Calculated properties

compound & system & method & result \\
\hline
the first intermediate in the aqueous cleavage of the Si-H bond of Si(OSiH3)(SiH3)2-H (a cluster model of silicon's native oxide) by OH⁻ with N(CH3)4⁺ & 3 further explicit waters, etchant at 1 mol/L, its parts already together, associative path; at this point: adduct & B3LYP-D4/C-PCM & Si-H distance (bond to the leaving group) 1.481 Å \\
the gas-phase ligand exchange SiHI2CH2CH3 + Zn(C2H5)2 → SiI2(CH2CH3)2 + ZnH(C2H5) & - & ωB97X-D3(BJ) & Si-H distance (reacting bond in the first reactant) 1.48 Å; Si-H Mayer bond order (reacting bond in the first reactant) 0.95; Hirshfeld charge on the Si in the first reactant 0.27 e; Zn-C distance (reacting bond in the second reactant) 1.96 Å; Zn-C Mayer bond order (reacting bond in the second reactant) 0.97; Hirshfeld charge on the Zn in the second reactant 0.48 e \\
second transition state in the aqueous cleavage of the Si-H bond of Si(OSiH3)(SiH3)2-H (a cluster model of silicon's native oxide) by water (helped by H3PO4) & 3 further explicit waters, etchant at 1 mol/L, associative path; at this point: 2 H transfers & B3LYP-D4/C-PCM & Si-H distance (bond to the leaving group) 1.563 Å; magnitude of the imaginary frequency 477 cm-1 \\
the first transition state in the aqueous cleavage of the Si-H bond of SiH-H on an edge of a ten-atom cage cut from silicon and capped with H, as on a (100) face (a cluster model of silicon) by NH2O⁻ & 3 further explicit waters, etchant at 1 mol/L, associative path; at this point: Si-O forms & B3LYP-D4/C-PCM & Si-H distance (bond to the leaving group) 1.487 Å; magnitude of the imaginary frequency 70 cm-1; Si-O distance (forming bond) 2.452 Å; angle between the forming bond and the bond to the leaving group 74 degrees \\
intermediate in the aqueous cleavage of the Si-H bond of SiF3-H by water (helped by H3PO4) & 3 further explicit waters, etchant at 1 mol/L, associative path; at this point: adduct & B3LYP-D4/C-PCM & Si-H distance (bond to the leaving group) 1.469 Å; Si-O distance (new bond) 1.689 Å; angle between the new bond and the bond to the leaving group 123 degrees \\
intermediate in the aqueous cleavage of the Si-H bond of Si(SiH3)3-H (a cluster model of silicon) by HF2⁻ & 6 further explicit waters, etchant at 1 mol/L, associative path; at this point: adduct & B3LYP-D4/C-PCM & Si-H distance (bond to the leaving group) 1.493 Å; Si-F distance (new bond) 1.912 Å; angle between the new bond and the bond to the leaving group 86 degrees \\
intermediate in the aqueous oxidation of the Si-H bond of Si(OH)3-H by H2O2 with HF & 3 further explicit waters, etchant at 1 mol/L, its parts already together, multistep oxidation; at this point: adduct & B3LYP-D4/C-PCM & Si-H distance (bond to the leaving group) 1.485 Å \\
intermediate in the aqueous cleavage of the Si-H bond of SiH(OH)2-H by HF2⁻ & 3 further explicit waters, etchant at 1 mol/L, associative path; at this point: adduct & B3LYP-D4/C-PCM & Si-H distance (bond to the leaving group) 1.482 Å; Si-F distance (new bond) 1.779 Å; angle between the new bond and the bond to the leaving group 90 degrees \\
third transition state in the aqueous cleavage of the Si-H bond of SiH(GeH3)(OH)-H (a cluster model of SiGe) by OH⁻ & 3 further explicit waters, etchant at 1 mol/L, associative path; at this point: H transfer & B3LYP-D4/C-PCM & Si-H distance (bond to the leaving group) 3.454 Å; magnitude of the imaginary frequency 1180 cm-1 \\
intermediate in the aqueous oxidation of the Si-H bond of Si(OH)3-H by H2SO5 & 3 further explicit waters, etchant at 1 mol/L, its parts already together, multistep oxidation; at this point: adduct & B3LYP-D4/C-PCM & Si-H distance (bond to the leaving group) 1.476 Å \\
first transition state in the aqueous cleavage of the Si-H bond of SiH2(NH2)-H (a cluster model of hydrogen-rich nitride or polysilazane) by water & 3 further explicit waters, in pure water, associative path; at this point: Si-O forms and 4 H transfers & B3LYP-D4/C-PCM & Si-H distance (bond to the leaving group) 1.472 Å; magnitude of the imaginary frequency 860 cm-1; Si-O distance (forming bond) 2.087 Å; angle between the forming bond and the bond to the leaving group 83 degrees \\
encounter complex of Mo(C$_{6}$H$_{6}$)(CO)$_{2}$ and SiH$_{2}$Cl$_{2}$ en route to the oxidative-addition product MoH(SiHCl$_{2}$)(C$_{6}$H$_{6}$)(CO)$_{2}$ in the gas phase & multiplicity = 1 & ωB97X-D3(BJ) & Si-H distance (bond that the reaction breaks) 1.47 Å; Si-H Mayer bond order (bond that the reaction breaks) 0.95; Mo-Si distance (bond that the reaction forms) 3.36 Å; Mo-Si Mayer bond order (bond that the reaction forms) 0.08; Mo-H distance (bond that the reaction forms) 3.49 Å; Mo-H Mayer bond order (bond that the reaction forms) 0.00 \\
the intermediate in the aqueous cleavage of the Si-H bond of SiH3-H by HF2⁻ with NH4⁺ & 3 further explicit waters, etchant at 1 mol/L, its parts already together, associative path; at this point: adduct & B3LYP-D4/C-PCM & Si-H distance (bond to the leaving group) 1.490 Å; Si-F distance (new bond) 1.915 Å; angle between the new bond and the bond to the leaving group 86 degrees \\
bimolecular gas-phase exchange SiH(OCH$_{3}$)$_{3}$ + AlH$_{3}$ → SiH$_{2}$(OCH$_{3}$)$_{2}$ + AlH$_{2}$(CH$_{3}$O) & - & ωB97X-D3(BJ) & Si-H distance (new bond in the first product) 1.48 Å; Si-H Mayer bond order (new bond in the first product) 0.95; Hirshfeld charge on the Si in the first product 0.44 e; Al-O distance (new bond in the second product) 1.69 Å; Al-O Mayer bond order (new bond in the second product) 1.17; Hirshfeld charge on the Al in the second product 0.56 e \\
intermediate in the aqueous cleavage of the Si-H bond of Si-H on the dimer of a nine-atom cage cut from Si(100) and capped with H (a cluster model of silicon) by NH2O⁻ & 3 further explicit waters, etchant at 1 mol/L, associative path; at this point: adduct & B3LYP-D4/C-PCM & Si-H distance (bond to the leaving group) 1.502 Å; Si-O distance (new bond) 1.926 Å; angle between the new bond and the bond to the leaving group 87 degrees \\
gas-phase TS for protolytic formation of PH$_{2}$SiHCl$_{2}$ from SiH$_{2}$Cl$_{2}$ and PH$_{3}$ with release of H$_{2}$ & reaction path with 2S+1 = 1 & ωB97X-D3(BJ) & Si-H distance (breaking bond) 1.80 Å; Si-H Mayer bond order (breaking bond) 0.46; H-P distance (breaking bond) 1.54 Å; H-P Mayer bond order (breaking bond) 0.67; Si-P distance (forming bond) 2.25 Å; Si-P Mayer bond order (forming bond) 0.95 \\